ordinary In–O bond in the vicinity of the interface of amorphous Al2O3 on amorphous In3GaZn2O8, 1.7 Å into the amorphous In3GaZn2O8 from interface 1, total charge 0, reaction: In-O + H2 → In-H + H-O; r²SCAN+rVV10 (remark: one path at one site in one model; may include a change elsewhere in the stack; not checked against measurements); initial-state energy relative to the isolated neutral site and gas-phase H2 0.75 eV; ΔE_TS vs. neutral site + H2(g) 1.26 eV
Ta [#229], Ta-site Sn at the energy barrier top for 1/2[1-11] shear on (110); r²SCAN; net atomic charge of Sn from Bader analysis, site nearest the fault plane -0.84 e; distance between tin and its closest atom, for Sn on the site nearest the fault plane 2.896 Å; Q_Bader(Sn), far from the fault -0.83 e; Sn nearest-neighbour distance far from the fault plane 2.94 Å; V_rel (far from the fault) 3.0 Å³
SiO2/Si(001) stack (structure 2), O atom (bonded to 2 Si at 1.61 to 1.62 Å with an angle of 159°; 3.5 Å from the defect's centre; 0.2 Å into the Si from the interface) at a Si dangling bond (backed by three O) (charge 0; spin moment 1 μB; 2.6 Å into the amorphous SiO2 from the interface) in a stack; r²SCAN ΔSCF on HSE06 geometries (remark: atoms' shifts narrowly missed their lab check; one small model of the interface; the mean of any spin-split line); E_B(O 1s, with defect) − E_B(O 1s, same atom without defect) 0.01 eV
the aqueous reaction H2O + AlCl2(AsH2)(H2O) → AsH3 + AlCl2(OH)(H2O), undissociated molecules at 1 mol/L in pure water, no explicit solvent; PBE0-D3(BJ)/SMD//B3LYP-D4 (remark: checked against only a few measurements); Gibbs free energy of reaction at 25 °C -67.8 kJ/mol
the gas-phase reaction Si(NMe2)3(OtBu) → Si(NMe2)3 + OtBu; ωB97M-V//PBE0-D3(BJ) (remark: not checked against measurements); bond dissociation enthalpy at 298 K 518.1 kJ/mol; Gibbs free energy change of the reaction at 298 K and 1 bar 453 kJ/mol; Gibbs free energy change of the reaction at 500 K and 1 bar 407 kJ/mol; Gibbs free energy change of the reaction at 700 K and 1 bar 363 kJ/mol
surface reaction CH3N(C)CH2_ads → CH3NC_ads + CH2_ads over Ir(111); r²SCAN+rVV10//rev-vdW-DF2 (remark: not checked against measurements); surface reaction energy ΔE, each adsorbate in its own cell 0.16 eV
interstitial molecular H2 in amorphous indium zinc oxide (In:Zn = 2:1), averaged over void-adjacent sites; r²SCAN + transition-state theory (remark: a learned potential made the glass; not checked against measurements; only 4 of 8 sites gave a value); log10 of the lowest-barrier hop's rate per second (charge 0, from one H on metal and a hydroxyl to H2, at 100 °C) 6.1; log10 of the lowest-barrier hop's rate per second (charge 0, from one H on metal and a hydroxyl to H2, at 250 °C) 8.1
amorphous Ta2O5 with 4.7 OH per nm², H2O adsorbed on a full inhibitor layer of acetylacetone (enol) (bound by Hacac + OH* → C5H7O2* + H2O; 3.1 per nm²), 1.27 nm² cell, gas at 10 Pa; transition-state theory on optB88-vdW//r²SCAN+rVV10 (remark: r2SCAN+rVV10 missed its lab check on layers' densities and losses; one patch of a glass that a learned potential made; the slab has a lower form); log10 θ_mol,eq (fractional, non-reactive) at 250 °C -6.4